DFT results

r2SCAN+D3(BJ) run on cinnabar-type HgSe [P3121], +3% biaxial strain in the (10-10) plane finished: energy relative to the unstrained structure = 5.493 meV/atom, mean in-plane stress (negative in compression) = 1.072 GPa
r2SCAN run on MgO2Zn [P3m1, #156], +3% isotropic strain within the (0001) plane (remark: doubtful: it includes the strain energy of another functional's geometry) finished: energy relative to the unstrained structure = 21.94 meV/atom
GFN1-xTB (tight binding) run on Sn5Si7 [Cm], +2% biaxial strain in the (001) plane, other dimensions held finished: energy relative to the unstrained structure = 9.711 meV/atom, mean in-plane stress (negative in compression) = 2.918 GPa
PBE run on AlN6Sc5 [C2/m, #12], +3% isotropic strain within the (001) plane finished: energy relative to the unstrained structure = 27.09 meV/atom, mean in-plane stress (negative in compression) = 12.82 GPa
SevenNet-l3i5 (machine-learned potential) run on monoclinic C5Nb6, -1.2% isotropic strain within the (001) plane finished: energy relative to the unstrained structure = 4.044 meV/atom, mean in-plane stress (negative in compression) = -4.364 GPa
PET-MAD-S 1.6 (machine-learned potential) run on Pb2CGe [Cm], -3% biaxial strain in the (100) plane finished: energy relative to the unstrained structure = 11.40 meV/atom, mean in-plane stress (negative in compression) = -2.558 GPa
LDA run on Re2MoO9 [P4/mmm], +4.5% biaxial strain in the (110) plane (remark: doubtful) finished: energy relative to the unstrained structure = 66.74 meV/atom
PET-OMat-S (machine-learned potential) run on SnS, sheet, +1.5% biaxial strain in its plane finished: energy relative to the unstrained structure = 2.631 meV/atom, average in-plane stress (tensile positive) = 0.607 N/m
EAM (force field) run on FeCo2Pd [P4mm], +3.6% biaxial strain in the (110) plane, other dimensions held finished: energy relative to the unstrained structure = 33.62 meV/atom, mean in-plane stress (negative in compression) = 11.25 GPa
MACE-MPA-0 (machine-learned potential) run on Cs2HgS2 [Pbam], -2.4% biaxial strain in the (010) plane finished: energy relative to the unstrained structure = 2.909 meV/atom, mean in-plane stress (negative in compression) = -0.495 GPa
PET-OMat-S (machine-learned potential) run on Ga2O4Pb [Cc, #9], -0.75% isotropic strain within the (001) plane finished: energy relative to the unstrained structure = 0.714 meV/atom, mean in-plane stress (negative in compression) = -0.969 GPa
PBEsol run on wurtzite aluminum nitride [P6_3mc, #186], uniaxial [11-20] strain of +2% finished: energy relative to the unstrained structure = 3.909 meV/atom, uniaxial stress (tension positive) = 5.980 GPa